Calculated properties

## AgBiCl4, 2D slab, ε = +4% along the shortest lattice translation, zero transverse strain
PET-OMat-S (machine-learned potential) results
E_strain: 6.335 meV/atom
uniaxial membrane stress (negative in compression): 0.977 N/m

## ordered Hf0.75Zr0.25Se2, 2D slab, uniaxial strain of +1.5% parallel to the shortest primitive vector
PET-MAD-S 1.6 (machine-learned potential) results
E_strain: 1.707 meV/atom
uniaxial membrane stress (negative in compression): 0.895 N/m

## calcite-type sodium nitrate, [11-20] axis strained uniaxially by -0.5%
r²SCAN results
E_strain: 0.057 meV/atom
uniaxial stress (+ tensile, − compressive): -0.223 GPa

## SrMnBi2 (I-4m2), +0.75% uniaxial strain along [110]
MACE-MPA-0 (machine-learned potential) results
E_strain: 0.242 meV/atom
uniaxial stress (+ tensile, − compressive): 0.344 GPa